a-InGaZnO (In:Ga:Zn = 2:1:3), Zn atom (bonded to 4 O at 1.92 to 2.05 Å), sample 3, generated by quenching, no defect introduced
functional: HSE06 on r2SCAN geometries
remark: such values missed their lab check; a learned potential made the glass; the sign means little, as η is near 1
⁶⁷Zn quadrupolar coupling constant C_Q: -18.7 MHz

the gas-phase protolysis TiHCpCl2 + H2 → TiH2CpCl + HCl
functional: ωB97X-D3(BJ)
ΔS_rxn at 298 K and 1 bar: 31.0 J/(mol K)
ΣZPE(products) − ΣZPE(reactants): 2.1 kJ/mol

α-Al2O3 in R-3c, interstitial Rh, charge 0, spin 1/2, about C1 symmetry, nucleus: O with 4 Al at 1.89 to 2.01 Å and 1 Rh at 2.41 Å, 2.41 Å from the atom with the most spin
functional: DD-PBE0 on HSE06 geometries
remark: the sign means little, as η is near 1
nuclear quadrupole coupling constant of ¹⁷O: -1.60 MHz

pristine Ir(111), C atom (in C8H24N4Ta; bonded to 3 H and N; one of 8 alike) of the adsorbed product of the step Ta(NMe2)5 → Ta(NMe2)4* + NMe2*, adsorbate coverage of 0.98 per nm²
functional: PBEsol ΔSCF on r2SCAN+rVV10 geometries
remark: its lab check passed, but had no case like this; the product may have lower forms
C 1s binding energy (referenced to the Fermi level, calibrated to one measured line): 284.87 eV